[optB88-vdW] L12 TaRh3 (Pm-3m), Y substituting for Ta, 1 in 8: N(E) within ~0.4 eV of E_F = 0.657 states/eV per atom